| Crystal | Space group | Method | Result |
|---|---|---|---|
| ordered InTe0.5S2.5 | P1, No. 1 | HSE06 hybrid DFT | calculated min. direct gap 2.72 eV; calculated Eg (with SOC) 2.52 eV; calculated smallest same-k valence-to-conduction gap with SOC 2.67 eV |
| K3O8ScTa2 | P-3m1, No. 164 | HSE06 hybrid DFT | calculated min. direct gap 5.95 eV; calculated Eg (with SOC) 5.79 eV; calculated smallest same-k valence-to-conduction gap with SOC 5.87 eV |
| FMnPSr | P4/nmm, No. 129 | HSE06 hybrid DFT | calculated min. direct gap 1.99 eV |
| As3K5Pb3 | Pnma, No. 62 | HSE06 hybrid DFT | calculated min. direct gap 1.26 eV; calculated Eg (with SOC) 1.00 eV; calculated smallest same-k valence-to-conduction gap with SOC 1.00 eV |
| I6RbTa | F-43m, No. 216 | HSE06 hybrid DFT | calculated min. direct gap 1.59 eV; calculated Eg (with SOC) 1.36 eV; calculated smallest same-k valence-to-conduction gap with SOC 1.36 eV |
| ordered MgSe0.75S0.25 | Pm-3m, No. 221 | HSE06 hybrid DFT | calculated min. direct gap 2.80 eV; calculated Eg (with SOC) 2.68 eV; calculated smallest same-k valence-to-conduction gap with SOC 2.68 eV |
| BaSrSi | F-43m | r2SCAN meta-GGA | calculated min. direct gap 0.36 eV |
| Ba2CuHgO5Tl | I4mm, No. 107 | HSE06 hybrid DFT | calculated min. direct gap 0.80 eV |
| K2Cr2GeS6 | C2/m | r2SCAN meta-GGA | calculated min. direct gap 1.75 eV |
| Cl4Rb2V | I4/mmm, No. 139 | HSE06 hybrid DFT | calculated min. direct gap 4.05 eV |
| AgO3Pd2 | P-3m1, No. 164 | r2SCAN meta-GGA | calculated min. direct gap 0.45 eV |
| Ag2CeF8Zn | P-1, No. 2 | HSE06 hybrid DFT | calculated min. direct gap 1.90 eV; calculated Eg (with SOC) 1.74 eV; calculated smallest same-k valence-to-conduction gap with SOC 1.74 eV |